Calculated properties

Crystal & Method & net magnetic moment μ [μ_B/atom] & experiment \\
\hline
antiperovskite tetrairon nitride & r2SCAN & 2.18 & saturation moment per atom 1.78 μB (cubic, low temperature) \\